According to DFT (r2SCAN), an O atom (bonded to 2 In, 1 Ga and 1 Zn; to 2 In and 1 Ga without the defect; 3.02 Å from the defect) at interstitial H (charge -1; as a hydroxyl; nearest metals Zn at 2.4 Å, Ga at 2.5 Å, In at 2.6 Å, In at 2.7 Å and Zn at 3.0 Å) in a-InGaZnO4 (cooling rate 3 K/ps) (remark: such values missed their lab check; a learned potential made the glass; it may ionize in a larger cell; metals trap two of the electrons, and in HSE06 such forms are almost never as stable as charge +1; includes a lasting rearrangement of the glass; the sign means little, as η is near 1) has a quadrupole coupling C_Q of ¹⁷O of 2.20 MHz and a field-gradient asymmetry η of 0.96.
At the DFT (r2SCAN) level, an O atom (bonded to 2 In and 2 Zn; 2.53 Å from the defect) at an O vacancy holding one H (charge -1; as H on metal; the missing O was bonded to 3 In; nearest metals In at 1.4 Å, In at 2.1 Å, In at 2.3 Å, Zn at 2.9 Å and Zn at 3.3 Å) in amorphous In-Ga-Zn-O (In:Ga:Zn = 4:2:3) (remark: such values missed their lab check; a learned potential made the glass; it may ionize in a larger cell; metals trap two of the electrons, and in HSE06 such forms are almost never as stable as charge +1) shows a quadrupole coupling C_Q of ¹⁷O of 2.51 MHz and a field-gradient asymmetry η of 0.32.
At the DFT (r2SCAN) level, an O atom (bonded to 2 In and 1 Ga; 3.04 Å from the defect) at an O vacancy (charge 0; the missing O was bonded to 3 In and 1 Zn; nearest metals Zn at 1.7 Å, In at 1.8 Å, In at 2.2 Å, In at 2.6 Å and Zn at 3.5 Å) in amorphous In-Ga-Zn-O (In:Ga:Zn = 2:1:1) (remark: such values missed their lab check; a learned potential made the glass) shows a quadrupole coupling C_Q of ¹⁷O of 4.46 MHz and a field-gradient asymmetry η of 0.52.
At the LAK on r2SCAN geometries level, an O atom (bonded to 2 In, 1 Ga and 1 Zn; 3.32 Å from the defect) at an O vacancy holding two H (charge +2; as one H on metal and a hydroxyl; the missing O was bonded to 3 In and 1 Zn; nearest metals In at 2.1 Å, In at 2.1 Å, In at 2.6 Å, Zn at 2.7 Å and In at 3.6 Å) in amorphous In-Ga-Zn oxide (In:Ga:Zn = 5:1:3) (remark: such values missed their lab check; a learned potential made the glass; includes a lasting rearrangement of the glass) shows a quadrupole coupling C_Q of ¹⁷O of 1.32 MHz.